First-principles data

At the r2SCAN level, Ti at the symmetric Σ3 (111)[1-10] tilt GB in body-centered cubic W (substitutional solute on the W site, 5.75 atoms nm⁻²) (remark: the solute's site lies off the boundary plane) shows a smallest distance between an titanium atom and any tungsten atom of 2.87 angstrom, a Bader partial charge on the Ti solute of 1.37 e and a dilation normal to the GB plane relative to the clean GB of 0.00 angstrom.